With PBEsol+DMFT, we obtain for ThCr2Si2-type ScCo2Si2 a largest lasting moment of a d shell in the paramagnet of 0.080 μB, a largest instantaneous moment of a d shell of 1.348 μB and a mass enhancement of the quasiparticles of 1.185.

Calculations on WPd in P4/nmm, #129 with PBEsol+DMFT yield a largest lasting moment of a d shell in the paramagnet of 0.035 μB, a largest instantaneous moment of a d shell of 0.799 μB and a mass enhancement of the quasiparticles of 1.018.

Calculations on Mn3P in I-4, #82 (uniaxial [001] strain of -1.6%) with PBEsol+DMFT yield a largest lasting moment of a d shell in the paramagnet of 0.777 μB, a largest instantaneous moment of a d shell of 2.143 μB and a mass enhancement of the quasiparticles of 1.807.

Calculations on Mn3NiAl4 in C2/m with PBEsol+DMFT yield a largest lasting moment of a d shell in the paramagnet of 2.413 μB and a largest instantaneous moment of a d shell of 2.877 μB.

With PBEsol+DMFT, we obtain for CoCu in Pm-3m, #221 (P = 10 GPa) a largest lasting moment of a d shell in the paramagnet of 1.039 μB, a largest instantaneous moment of a d shell of 1.636 μB and a mass enhancement of the quasiparticles of 2.757.

With PBEsol+DMFT, we obtain for L12 Fe3Ge a largest lasting moment of a d shell in the paramagnet of 1.755 μB and a largest instantaneous moment of a d shell of 2.312 μB.

With PBEsol+DMFT, we obtain for RhPt3Pd2 in P4/mmm, #123 a largest lasting moment of a d shell in the paramagnet of 0.256 μB, a largest instantaneous moment of a d shell of 1.304 μB and a mass enhancement of the quasiparticles of 1.120.

With PBEsol+DMFT, we obtain for LaCoSnN in P4/nmm, #129 a largest lasting moment of a d shell in the paramagnet of 0.515 μB, a largest instantaneous moment of a d shell of 1.455 μB and a mass enhancement of the quasiparticles of 1.759.

Calculations on TiSn3SSe7 in Pm with PBEsol+DMFT yield a largest lasting moment of a d shell in the paramagnet of 0.030 μB, a largest instantaneous moment of a d shell of 1.434 μB and a mass enhancement of the quasiparticles of 1.014.

With PBEsol+DMFT, we obtain for Sc3CoAl3Ge2 in P-62m a largest lasting moment of a d shell in the paramagnet of 0.077 μB, a largest instantaneous moment of a d shell of 1.377 μB and a mass enhancement of the quasiparticles of 1.066.

With PBEsol+DMFT, we obtain for Nb2Re2S5Te3 in P3m1 a largest lasting moment of a d shell in the paramagnet of 0.240 μB, a largest instantaneous moment of a d shell of 1.695 μB and a mass enhancement of the quasiparticles of 1.059.

With PBEsol+DMFT, we obtain for D03 Fe3Al a largest lasting moment of a d shell in the paramagnet of 2.209 μB and a largest instantaneous moment of a d shell of 2.537 μB.

With PBEsol+DMFT, we obtain for Ti4Co5Al in P4/mmm, #123 a largest lasting moment of a d shell in the paramagnet of 0.453 μB, a largest instantaneous moment of a d shell of 1.620 μB and a mass enhancement of the quasiparticles of 1.581.

Calculations on CuTiO3 in P-1, #2 with PBEsol+DMFT yield a largest lasting moment of a d shell in the paramagnet of 0.833 μB and a largest instantaneous moment of a d shell of 0.937 μB.

Calculations on AgFe4MnSe8 in F-43m, #216 with PBEsol+DMFT (remark: not the ground state) yield a largest lasting moment of a d shell in the paramagnet of 4.181 μB and a largest instantaneous moment of a d shell of 4.265 μB.

With PBEsol+DMFT, we obtain for Nd2CuO4 in I4/mmm, #139 a largest lasting moment of a d shell in the paramagnet of 0.172 μB, a largest instantaneous moment of a d shell of 0.764 μB and a mass enhancement of the quasiparticles of 1.672.